Task: estimate the DFT (r2SCAN) result for the point defect Ge(V)× (13-fold site) in V6Ge2P in P31m (27-atom cell, from the pure elements).
Answer: defect formation energy 2.24 eV

Task: estimate the MACE-MPA-0 (machine-learned potential) result for the point defect Cu(i)× in ordered Sn0.0625Ge0.875Si0.0625 in R3m (48-atom cell, from the pure elements).
Answer: defect formation energy 1.27 eV

Q: What does DFT (LDA) give for a neutral S interstitial in InGa3S4 in R3m (32-atom cell, from the pure elements) (remark: doubtful: it includes the strain energy of another functional's geometry)?
A: The defect formation energy is 1.44 eV.

Q: What does hybrid DFT (HSE06) give for a neutral Sn vacancy (next to 1 Se and 5 Te) in Pb3Sn3SeTe5 in P2/m (24-atom cell, from the pure elements) (remark: doubtful: it includes the strain energy of another functional's geometry)?
A: The defect formation energy is 0.95 eV.

Task: estimate the r2SCAN+D3(BJ)-ATM result for the point defect Sb(i)× in In7P6Sb in R3m (42-atom cell, from the pure elements) (remark: doubtful: it includes the strain energy of another functional's geometry).
Answer: defect formation energy 2.80 eV

Task: estimate the DFT (r2SCAN) result for the point defect O(i)× in B2 ScPd (32-atom cell, Sc-rich).
Answer: defect formation energy -3.82 eV

Task: estimate the DFT (PBEsol) result for the point defect V(Cu)× (next to 6 Cu and 6 Zn) in NiCu7Zn4 in P-1 (24-atom cell, from the pure elements).
Answer: defect formation energy 0.84 eV

Q: What does DFT (r2SCAN) give for the point defect In(Pt)× (site 3 of 3) in Pt8In2P in P4/mmm (33-atom cell, from the pure elements)?
A: The defect formation energy is 0.58 eV.